First-principles data

neutral hydrolysis in water of the Ge–O bond in the Ge silicate cluster model GeF3–OSi(OH)3, 3 further explicit waters, in pure water, associative path by PBE0-D3(BJ)/SMD//B3LYP-D4 (remark: this method missed its lab check) -> Gibbs free energy barrier at 25 °C (largest rise from the reactants or any preceding minimum) 43.7 kJ/mol, base-10 logarithm of the per-bond Eyring rate (s⁻¹) in neat water at 25 °C 5.1
Si(NH2)3-N(SiH3)2 + N(CH3)4⁺/OH⁻ reaction in water (Si–N cleavage, silicon nitride cluster model), 3 further explicit waters, etchant at 1 mol/L, its parts already together, associative path by LC-ωPBE-D3(BJ)/SMD//B3LYP-D4 (remark: this method missed its lab check; ωB97M-V's Si-N barriers are far below those from measured etch rates) -> Gibbs free energy barrier at 25 °C (largest rise from the reactants or any preceding minimum) 57.0 kJ/mol, base-10 logarithm of the per-bond Eyring rate in s⁻¹ at 25 °C and a pre-associated etchant concentration of 1 mol L⁻¹ 2.8
cleavage of the Ti–O bond by H3PO4 in water for the Ti(OH)F2-OTi(OH)3 cluster model of TiO2, 3 further explicit waters, etchant at 1 mol/L, a second alternative to the lowest path found, a path on which the metal first binds the new group by LC-ωPBE-D3(BJ)/SMD//B3LYP-D4 (remark: this method missed its lab check; the metal has fewer neighbors than in many solids, so may react far more easily than its film; the metal may hold too few waters; ωB97M-V's barriers on metals are below measured ones; forms with a further bridge, which can be much lower, were left out) -> Gibbs free energy barrier at 25 °C (largest rise from the reactants or any preceding minimum) 65.4 kJ/mol
Hf–N bond cleavage in HfF3-NHHf(OH)3 (a cluster model of the oxidized hafnium nitride surface) by F⁻ in aqueous solution, 3 further explicit waters, etchant at 1 mol/L, a path on which the metal first binds the new group by PBE0-D3(BJ)/SMD//B3LYP-D4 (remark: this method missed its lab check; the metal has fewer neighbors than in many solids, so may react far more easily than its film; the metal may hold too few waters; ωB97M-V's barriers on metals are below measured ones; forms with a further bridge, which can be much lower, were left out) -> Gibbs free energy barrier at 25 °C (largest rise from the reactants or any preceding minimum) 91.5 kJ/mol, common logarithm of the transition-state theory (TST) rate per bond per second in 1 molar etchant at 25 °C -3.2